First-principles data

Nb-doped ZnO (P63mc, 1.39% of Zn sites substituted, 5.9×10²⁰ cm⁻³), neutral dopants repeated periodically, r2SCAN lattice constants of the undoped host, site symmetry m (Cs), SOC neglected by TASK on r2SCAN geometries (remark: not checked against measurements; another form is close in energy, and other methods may prefer it) → share of the conduction band edge on Nb 0.6 %, spin splitting of the conduction band edge (minority minus majority) 0.022 eV